compound, symmetry, functional, remark, energy of mixing from ZrGeO4 and HfGeO4 in the I41/a structure [meV/atom]
HfZrGe2O8, I-4, r2SCAN, doubtful: it includes the strain energy of another functional's geometry, 0.504